Computed values

Task: estimate the r2SCAN+rVV10 on r2SCAN geometries result for cleavage fracture on a (0001) plane decorated with Co_Ru substitutional defects in ruthenium [#194] (Γ_Co = 3.95 nm⁻² (1 per 4 primitive 2D cells), cell charge q = 0, cleaved between atomic planes spaced by 2.13 Å) (remark: not checked against measurements).
Answer: change in the rigid work of separation per Co atom (from the pure crystal's) -0.57 eV, peak traction (in rigid separation, estimated at r2SCAN's peak opening) 39.8 GPa and relative change in the peak traction (from the pure crystal's, estimated at r2SCAN's peak opening) -5.2 %